{"compound": "orthorhombic Bi₃Pd₂YSr", "space_group": "Pmm2", "method": "DFT-r2SCAN", "energy of formation [eV/atom]": -0.77}